Within LDA, a neutral V_{In} center (6-fold site) in CdInGaO4 [Cm, monoclinic] (cell size N_atoms = 28) is found to have a net spin moment of the cell of 3.001 μB and a largest spin moment on one atom of 0.423 μB. A Hf_{Al} center in chalcopyrite copper aluminum ditelluride (25% Hf-doped) was studied in MS0, where its net spin moment of the cell equals 1 μB and its largest spin moment on one atom equals 0.574 μB. Within HSE06, a Pb_{Sn} center in VSnPt2Se8 [P2/m, monoclinic] (1 of 4 replaced) (remark: doubtful: the cells may differ in a second way, such as a distortion that only some of them made, so their differences needn't come from the stated change) is found to have a net spin moment of the cell of 4.152 μB and a largest spin moment on one atom of 1.438 μB. Within r2SCAN50, an O_{F} center in Cs2NaTlF6 [Fm-3m, cubic] (16.7% O-doped) is found to have a net spin moment of the cell of 1 μB and a largest spin moment on one atom of 0.917 μB. Within HISS, an As_{Te} center (site 3 of 4) in MgZn6S3Te4 [Cm, monoclinic] (1 of 12 replaced) (remark: doubtful) is found to have a net spin moment of the cell of 1 μB. A neutral v_{O} center (next to 1 Hf and 2 Ti) in Hf2TiVO8 [Pmmm, orthorhombic] (cell size N_atoms = 36) was studied in r2SCAN+rVV10, where its net spin moment of the cell equals 5 μB and its largest spin moment on one atom equals 1.295 μB. A Zr_{Mg} center in Mg2Si (magnesium silicide) [Fm-3m, cubic] (6.25% Zr-doped) was studied in PBEsol (remark: doubtful: the moment doesn't fit the electron count, so bands are partly filled on this k-mesh), where its net spin moment of the cell equals 1.482 μB and its largest spin moment on one atom equals 0.351 μB. As substituting for Ni in 2H-BaNiO3 [P63/mmc] (1 in 6) was studied in WC, where its net spin moment of the cell equals 1 μB and its largest spin moment on one atom equals 0.313 μB.